We ran r²SCAN on r²SCAN+rVV10 geometries on a C atom (bonded to H and C, and to 2 Ru of the surface) of intact adsorbed C2H2 on H-covered Ru(0001) (θ = 1 ML, fcc sites) (coverage = 0.99/nm2) (remark: at best metastable, as a reacted form is lower; a bond of the surface opens) and found that its Bader charge of C (ground state) is -0.18 e, its Bader charge of C (with the core hole, counting its charge) is -1.13 e and its adsorbate's gain of Bader electrons with the core hole (which overstates the charge transfer) is 0.96. We ran RPBE at r²SCAN's lattice on a defect pair of a N-for-O substitution and a Ta-for-Hf substitution in ordered Hf0.5Zr0.5O2 (Pc) (polar orthorhombic phase, alternating Hf and Zr (001) planes, +2 charge state, 3-fold coordinated O site, C1 symmetry) and found that its bond length N-O (at the defect) is 1.555 Å. We ran r²SCAN ΔSCF on a defect pair of a N-for-O substitution and an O vacancy in hafnium orthosilicate (I41/amd) (charge +3, atom: O with 1 N at 1.57 Å, 1 Si at 1.72 Å and 1 Hf at 2.16 Å, 1.6 Å from the defect) (remark: such values missed their lab check) and found that its core-level O 1s binding-energy shift (relative to the perfect crystal) is 2.95 eV, its initial-state part of the O 1s shift (relative to the perfect crystal) is 3.33 eV and its final-state (screening) part of the O 1s shift (relative to the perfect crystal) is -0.38 eV. We ran r²SCAN with semicore states on a Ga atom (bonded to 4 O at 1.82 to 1.88 Å) (the highest in coupling of 3 such) in Ga-Zn-O in the amorphous phase (Ga:Zn at. ratio 1:1) (pristine, quenched model 5) (remark: such values missed their lab check; a learned potential made the glass) and found that its quadrupole coupling C_Q of ⁷¹Ga is 10.4 MHz. When a single Ag adatom at a B step (with a triangular microfacet) of Os(0001) is calculated with r²SCAN+rVV10, the distance to the nearest Os atom (at the step's foot) is 2.75 Å, the Bader charge (at the step's foot) is 0.08 e and the magnitude of its Hirshfeld spin moment (at the step's foot) is 0.00 μB. We ran one-shot HSE06 on r²SCAN+rVV10 orbitals and geometries on a free-standing (011) film of 8 cation layers cut from polar orthorhombic (Pca21) ZrO2 (polar axis c, with 1 × (O²⁻ added on the positive face and O²⁻ taken off on the negative face) per 38 Å² cell) (remark: not checked against measurements; the bare film is only metastable; it may have no barrier to the lower form; only metastable) and found that its change in ionisation energy from the bare film (from the bulk band edge, mean of both faces) is 0.31 eV. We ran (RPA+rSE)@PBEsol//r²SCAN+rVV10 on the reaction O(surface) + 2 HCl(g) → 2 Cl(surface) + H2O(g) on Cl-substituted α-quartz SiO2(0001) (1.4 O nm⁻² removed from the clean siloxane surface, 2 Cl added per O removed) (simulation cell with a 1.44 nm² cross-section parallel to the surface) (remark: not checked against measurements; a rebuilt layer, which a real surface needn't reach) and found that its mean reaction energy (from zero up to this coverage) is 0.27 eV. When an In atom (bonded to 4 O and 1 H; to 6 O without the defect; 1.77 Å from the defect) at an O vacancy holding one H (charge -1; as H on metal; the missing O was bonded to 3 In and 2 Zn; nearest metals In at 1.8 Å, Zn at 2.1 Å, In at 2.3 Å, In at 2.8 Å and Zn at 2.9 Å) in In-Zn-O in the amorphous phase (In:Zn at. ratio 1:2) is calculated with DFT (r2SCAN) (remark: such values missed their lab check, which had only other elements; a learned potential made the glass; it may ionize in a larger cell; metals trap two of the electrons, and in HSE06 such forms are almost never as stable as charge +1), the quadrupole coupling C_Q of ¹¹⁵In is -390 MHz and the field-gradient asymmetry η is 0.84.